compound	symmetry	system	method	remark	result	observed
monoclinic Mg<sub>2</sub>Zn<sub>3</sub>Se<sub>5</sub> (magnesium zinc selenide)	C2	-	HSE06	-	magnetic moment per atom 0.00 Bohr magnetons per atom	-
ZrTaN	P4/nmm	-	PBEsol	-	magnetic moment per atom 0.00 Bohr magnetons per atom	-
orthorhombic SrAl<sub>2</sub>S<sub>4</sub> (strontium aluminum sulfide)	Cccm	temperature: 300, grain: 20, mass of: Sr, mass: 300.0	Boltzmann equation in r2SCAN, with Sr's mass set to 300	-	coherence fraction κ<sub>C</sub>/(κ<sub>P</sub> + κ<sub>C</sub>) at 300 K from r2SCAN BTE calculations with one element's mass modified 3.00 %; r2SCAN BTE 4ph share of heat-carrying phonon scattering at T = 300 K with mass substitution on one element 10.0 %; phonon MFP at 50% κ<sub>L</sub> accumulation at 300 K from the r2SCAN BTE with the atomic mass of one element modified 20.4 nm; BTE-calculated LTC along the a axis at 300 K using r2SCAN with one element assigned a different mass 8.44 W m-1 K-1; κ<sub>L</sub> along b at 300 K (r2SCAN, phonon BTE, modified mass for one element) 1.95 W m-1 K-1; c-axis lattice thermal conductivity at 300 K from the Boltzmann transport equation in r2SCAN with the atomic mass of one element altered 1.96 W m-1 K-1	-
orthorhombic Lu<sub>2</sub>Se<sub>2</sub>S	Immm	-	HSE06+D3	-	computed E<sub>gap</sub> 1.56 eV	-
ScInTe3	R3m	temperature: 600, bands: hse06, carriers: electrons, doping: 19	perturbation theory (r2SCAN)	-	ε<sub>∞</sub> (AMSET input) 9.7	-
tetragonal MgCdZn<sub>2</sub>S<sub>4</sub> (magnesium cadmium zinc sulfide)	I-42m	-	ensemble Monte Carlo (on r2SCAN's valleys corrected by HSE06)	-	mean electron velocity over the first 50 nm of travel (E = 100 kV/cm) 1.84 10⁷ cm/s; electron drift velocity v<sub>d</sub> at E = 100 kV/cm 1.88 10⁷ cm/s	-
FeB-type MnB	-	j: 1.1, double counting: fixed, bands: r2scan, kelvin: 600	r2SCAN+DMFT at 600 K with J = 1.1 eV and a fixed double counting, paramagnetic, with an assumed rate for phonons	-	DMFT-calculated dc resistivity in the PM phase at 600 K 160 micro-ohm cm; paramagnetic DMFT Seebeck coefficient at 600 K 1 uV/K	-
orthorhombic Zn<sub>2</sub>AlO<sub>2</sub>N	Pca2<sub>1</sub>	-	HSE06	-	computed E<sub>gap</sub> 3.07 eV	-
trigonal K<sub>3</sub>DyV<sub>2</sub>O<sub>8</sub> (potassium dysprosium vanadium oxide)	P-3m1	-	r2SCAN	-	enthalpy of formation -2.81 eV per atom	-
tetragonal Ca<sub>3</sub>Ga<sub>2</sub>Ge<sub>2</sub>SiO<sub>12</sub>	I4<sub>1</sub>/acd	temperature: 300	Boltzmann equation in PBEsol	-	mean frequency-normalised phonon broadening at 300 K from Boltzmann transport with the PBEsol functional 1.38 %; relative contribution of phonon coherences to the lattice thermal conductivity at 300 K (BTE, PBEsol) 12.54 %	-
monoclinic Y<sub>5</sub>TeSe<sub>4</sub>	C2/m	wavelength: 633, thickness: 10	r2SCAN+rVV10, for the best-conducting or the mean polarisation	above a zero of ε1 at 2.63 eV that is too damped to count	lowest plasmon excitation energy (polarization-averaged or polarized along the best-conducting direction) 16.76 eV	-
monoclinic NaRuO<sub>2</sub> (sodium ruthenium oxide)	C2/m	-	r2SCAN+DMFT at 600 K	-	change in resistivity ρ on lowering the assumed scattering rate from Γ to Γ/10 33 %; κ<sub>e</sub>(600 K) from paramagnetic DMFT 1.5 W m-1 K-1	-
orthorhombic Zr<sub>3</sub>SiO	Cmcm	-	linear response in r2SCAN	-	electron-phonon mass enhancement parameter λ 0.29	-
orthorhombic MgFeTi<sub>4</sub>O<sub>10</sub> (magnesium iron titanium oxide)	Amm2	-	r2SCAN	-	magnetic moment per atom 0.00 Bohr magnetons per atom	-
KDyTe2	R-3m	temperature: 300, grain: 20, mass of: K, mass: 133.0	Boltzmann equation in r2SCAN, with K's mass set to 133	-	average lattice thermal conductivity at 300 K for a grain size of 20 nm (BTE, r2SCAN, atomic mass of one element modified) 1.12 W m-1 K-1	-
rhombohedral HfH<sub>2</sub>S	R3m	-	HSE06	-	computed E<sub>gap</sub> 1.03 eV	-
orthorhombic Sr<sub>2</sub>Sc<sub>2</sub>O<sub>5</sub> (strontium scandium oxide)	Ima2	-	HSE06	-	atomic volume 14.8 Å³ per atom	-
zinc-blende BN	-	-	HSE06	-	computed E<sub>gap</sub> 5.79 eV	band gap 6.4 eV (zincblende, 300 K)
tetragonal Ti<sub>3</sub>Sb (titanium antimonide)	I4/mcm	-	r2SCAN	-	bulk modulus 113 GPa	-
monoclinic Sr<sub>2</sub>Hf<sub>3</sub>O<sub>8</sub> (strontium hafnium oxide)	C2/m	-	r2SCAN	-	enthalpy of formation -3.62 eV per atom	-
tetragonal La<sub>4</sub>Zn<sub>2</sub>O (lanthanum zinc oxide)	I4/mmm	-	isotropic Eliashberg theory in r2SCAN	-	T<sub>c</sub> from the isotropic Eliashberg equations using r2SCAN with any SOC correction applied 0.0 K	-
cubic Si<sub>3</sub>As<sub>4</sub>	P-43m	-	r2SCAN	-	enthalpy of formation -0.05 eV per atom	-
rhombohedral Y<sub>3</sub>InO<sub>6</sub> (yttrium indium oxide)	R-3	-	r2SCAN	-	κ<sub>L</sub> along a at 300 K (BTE, r2SCAN) 12.54 W m-1 K-1; b-axis lattice thermal conductivity at 300 K from the Boltzmann transport equation with r2SCAN 12.54 W m-1 K-1; lattice contribution to the c-axis thermal conductivity at 300 K from Boltzmann transport theory at the r2SCAN level 11.77 W m-1 K-1; cutoff MFP giving half of the total lattice thermal conductivity at 300 K by the BTE with the r2SCAN meta-GGA 98.6 nm; mean κ<sub>lat</sub> at 300 K with no phonon–isotope scattering (r2SCAN phonon BTE) 12.29 W m-1 K-1; proportion of heat-carrying phonon scattering due to four-phonon interactions in an r2SCAN BTE calculation at 300 K 2.6 %	-
AlHf4N3	P63/mmc	-	r2SCAN	-	E<sub>p</sub>,mid/E<sub>p</sub>,max of the three principal plasma energies 0.93; flat-surface solar absorptance 37 %; luminous transmittance in daylight (10 nm film) 17 %; −ε′/ε″ (633 nm) 0.091; optical reflectance for 633 nm light 62 %; reflectivity difference ΔR between polarisations at λ = 633 nm 1 points	-